First-principles data

[r²SCAN+rVV10] amorphous MoO3 with 4.1 OH per nm² (a model of molybdenum's native oxide), reaction O-H* + MoOCl4 → O-MoOCl3* + HCl, 1.46 nm² cell (remark: one patch of a glass that a learned potential made): final-state (FS) bond length of the new Mo–O bond = 1.94 Å
[r²SCAN+rVV10] hydroxylated m-ZrO2(-111) with 4.5 bridging OH/nm², reaction MoOCl4 → MoOCl3* + Cl*, 1.33 nm² cell (remark: other bonds change too): final-state (FS) bond length of the new Mo–O bond = 1.77 Å, final-state (FS) bond length of the new Cl–Zr bond = 2.56 Å
[r²SCAN+rVV10] amorphous TiO2 surface bearing 4.1 OH groups per nm², reaction O-H* + MoCl5 → O-MoCl4* + HCl, 1.46 nm² cell (remark: one patch of a glass that a learned potential made): final-state (FS) bond length of the new Mo–O bond = 1.79 Å
[r²SCAN+rVV10] monoclinic HfO2(-111) with hydroxyl coverages of 2.3 OH/nm² (terminal) and 2.3 OH/nm² (bridging), reaction O-MoO2Cl* + H2O → O-MoO2(OH)* + HCl (co-reactant's ligand exchange; following O-H* + MoO2Cl2 → O-MoO2Cl* + HCl; the grafted Mo is bonded to two O of the surface), 1.31 nm² cell: formed Mo-O bond length in the final state (FS) = 1.87 Å